Within transition-state theory with Eckart tunneling on PBE0-D3(BJ)//ωB97X-D3(BJ), the protonolysis reaction AlHCl₂(g) + H₂(g) → AlH₂Cl(g) + HCl(g) (remark: the same calculation in ωB97M-V missed its lab check on rates) is found to have a log10(k∞/cm³ molecule⁻¹ s⁻¹) at 100 °C of -29.3, a log10(k∞/cm³ molecule⁻¹ s⁻¹) at 200 °C of -25.5, a log10(k∞/cm³ molecule⁻¹ s⁻¹) at 300 °C of -23.0 and a log10(k∞/cm³ molecule⁻¹ s⁻¹) at 400 °C of -21.3.
Within TASK, interstitial O near the interfaces of the HfO₂/SiO₂ stack on Si(110) (1.1 Å into the amorphous HfO2 from interface 3, the second interface of SiO2 with HfO2, bonded to 3 Hf + 1 O at charge 0, bonded to 2 Hf at charge -2) (remark: one site in one model; shallow levels aren't counted; its depth differs with its charge) is found to have a stable charge state throughout the Si band gap of -2 e.
Within DFT (r2SCAN), C bound to the N vacancy in WN (tungsten mononitride) (#221) (4 W around C, vacancy creation plus C insertion, diamond and elemental N reservoirs) (remark: not checked against measurements) is found to have a solution energy without ZPE correction of 2.14 eV.
Cl_O-C_Al in corundum (aluminum(III) oxide) (energetically preferred configuration in each charge state) was studied in DFT (r2SCAN) (remark: not checked against measurements), where its defect relaxation volume in charge state +1 at EF = E_VBM equals 10.8 Å3 and its ΔV_rel (q = +1, EF = EC) equals 18.7 Å3.
Within PBEsol ΔSCF on r2SCAN geometries, an added O atom (bonded to 5 Ti at 2.09 to 2.23 Å; 2.4 Å into the electrode from the electrode's outer plane) at interstitial O (2.4 Å into the electrode from the electrode's outer plane) in a stack of TiN(001)/monoclinic HfO₂(010)/TiN(001) capacitor with excess oxygen (7.5 atoms/nm²) (remark: atoms' shifts narrowly missed their lab check; one small model of the interface; includes a wider rearrangement of the stack; the shift's zero is unsure by a few tenths of an eV; includes this model's interface dipole) is found to have a ΔBE(O 1s) vs. the defect-free m-HfO₂(010) mean at 3–5.5 Å from the metal of 0.23 eV, an initial-state component of the O 1s CLS vs. the mean line in pristine m-HfO₂(010) at 3–5.5 Å from the metal of 1.24 eV and an O 1s final-state shift relative to the mean line of defect-free monoclinic HfO₂(010) between 3 and 5.5 Å from the metal of -1.01 eV.
A primary knock-on oxygen atom in InGaZnO₄ (indium gallium zinc oxide) (layered, Ga/Zn-ordered structure, axes b < a < c, bonded to 2 Ga and 2 Zn, 182-atom cell at 0 K, kicked about 3° off [-100], 58° from pointing at a bonded neighbour, on a line that passes 0.5 Å from the Ga atom 3.9 Å ahead, one trajectory after a recoil of 24.8 eV) was studied in PBEsol on r2SCAN geometries (remark: not checked against measurements; may be off, as a trajectory didn't conserve energy well), where its trajectory's peak potential energy above that of the defect-free crystal equals 17.48 eV.
Within hybrid DFT (HSE06), V_O-Hf_Y in cubic yttrium sesquioxide (#206) (charge 0, spin 1/2, on the Y site with 6 O at a mean 2.28 Å, about C1 symmetry, nucleus: Y with 5 O at 2.24 to 2.35 Å, with the most spin) is found to have a local spin population from Voronoi analysis of 0.209 electrons, a s-orbital spin population in the atom's PAW sphere of 0.006 electrons, a Np↑ − Np↓ in the atom's PAW sphere of 0.033 electrons, a d contribution to the site's PAW-sphere spin magnetisation of 0.091 electrons and a f-orbital spin population in the atom's PAW sphere of 0.002 electrons.
an antiparallel bilayer of GeI2 with its upper layer shifted 1/6 of the cell's long diagonal from AbC CbA stacking (sites lettered from the bottom, anions in capitals, AbC AcB is at 1/3) was studied in r2SCAN+rVV10 (remark: not checked against measurements), where its energy difference relative to the AbC AcB stacking configuration equals 46.02 meV per unit cell, its d_int (distance between the layers' facing atomic planes) equals 3.848 angstrom and its potential step (top vacuum minus bottom vacuum) equals 1.9 mV.